Computed values

Task: estimate the r²SCAN result for CsPt2Ge2 (I4/mmm).
Answer: crystal density 8.79 g/cc, signed distance to the hull of all other phases (positive above) 15 meV/atom, cohesive energy (E_coh) 4.46 eV per atom and N(E_F) 0.51 per eV per atom

Q: What does DFT-LDA give for WFeAs4 (P2_1/c, monoclinic)?
A: The total magnetic moment per atom is 0.00 μB/atom.

Q: What does r²SCAN give for a neutral vacancy on the Sr sublattice in SrIr3Te6 (P-31m, trigonal)?
A: The vacancy-induced change in total magnetic moment is 0.00 μB.

Q: What does r2SCAN+rVV10 give for the (111) face of pyrochlore Tl2Nb2O7?
A: The surface energy γ is 0.91 J/m².